{"compound": "orthorhombic Sc-Fe-Cu compound Sc6FeCu5", "space_group": "#71", "method": "r2SCAN", "magnetic moment per atom [μ_B/atom]": 0.0}
{"compound": "eta-Hf4NZn2", "method": "r2SCAN+rVV10", "magnetic moment per atom [μ_B/atom]": 0.0}